Computed values

Formula & Symmetry & Case & Method & Remark & Result \\
\hline
Na2AgScCl6 & R-3 & - & r2SCAN+D3(BJ)-ATM & - & average electron effective mass 1.65 mₑ \\
HfCu & Pmma, #51 & - & HSE06 & - & computed band gap 0.00 eV \\
Sn2CuIn & P4/mmm, #123 & constrained to the Ag2CuIn lattice & PET-OMat-S (machine-learned potential) & - & lowest zone-center optical phonon frequency (negative if imaginary) 56.55 cm⁻¹ \\
Sc6B2InSn & Fm-3m, #225 & - & PBEsol & - & DOS within ~0.4 eV of E_F 0.702 states/eV per atom; Hill-averaged shear modulus G_H 68.13 GPa; polycrystalline Young's modulus (Hill) 161.8 GPa; highest Γ-point phonon frequency of the simulation cell 548.2 cm⁻¹; ΔE_mix vs. Pm-3m Sc3BSn and Pm-3m Sc3BIn -6.360 meV/atom; polycrystalline Poisson's ratio ν (Hill average) 0.187 \\
C54 TiGe2 & Fddd & - & r2SCAN+SOC & - & enthalpy of formation -0.40 eV atom⁻¹ \\
TaRhP & P-62m, #189 & - & PBEsol & - & volume 14.0 Å³ per atom \\
ordered Mg0.5Zn0.5Te & P-4m2, #115 & (2+2) SL & HSE06 & - & computed band gap 2.61 eV \\
CuNiGaAl & P4mm & on the lattice of PdNiGaAl & LDA & - & computed band gap 0.00 eV \\
Al2GaSb3 & R3, #146 & - & r2SCAN & without LO-TO splitting & highest optical phonon frequency at Γ 320 cm⁻¹ \\
Sc3Pd2Zn3 & P-62m, #189 & - & TM & - & DOS within ~0.2 eV of E_F 0.633 states/eV per atom \\
Cs2K2Cd4AsP3 & Cm, #8 & at p = 1 GPa & HSE06 & - & computed E_g (direct) 0.921 eV \\
Al4N2PAs & I-42m & - & HSE06 & without LO-TO splitting & highest optical phonon frequency at Γ 551 cm⁻¹ \\
CaMgAu2Ga & I-4m2 & - & MACE-MPA-0 (machine-learned potential) & - & elastic modulus C44 20.74 GPa; polycrystalline Poisson's ratio ν (Hill average) 0.404 \\
Al2NP & Pmn21, #31 & biaxially strained by -2% in the (001) plane & PBEsol & - & strain energy E_s 11.01 meV/atom; mean in-plane normal stress in the tension-positive convention -6.167 GPa \\
TiP-type ZrAs & P63/mmc & at 10 GPa & r2SCAN & - & relative change in volume ΔV/V_0 -6.678 % \\
Co2ZnSi2 & P4/mbm, #127 & - & PBEsol & - & enthalpy of formation -0.38 eV atom⁻¹ \\